Calculated properties

Calculations on a (100)-oriented surface of tetragonal CuLaOSe (P4/nmm) (8.0 Å film) with PBE+U+D3 yield an ionization potential (IP) of 3.7 eV.
Calculations on the (10-10) surface of hexagonal-diamond Ge (P63/mmc) (13.9 Å film, hydrogen-capped) with SCAN yield a CBM depth below vacuum of 3.7 eV.
Calculations on a 2D sheet of vulcanite (CuTe) (Pmmn) (1 layer) with PBE+D3(BJ) yield an electron work function of 4.4 eV.
Calculations on Co substituting for Ni (6-fold site) in LaFeNi4 (P-6m2) (4.17% Co) with DFT-PBEsol yield a cell length a of 4.954 angstrom, a lattice parameter c of 3.919 angstrom, a ⟨d⟩ from the doped site to its 6 NNs of 2.423 angstrom and a lattice volume change on a per-atom basis of -0.035 %.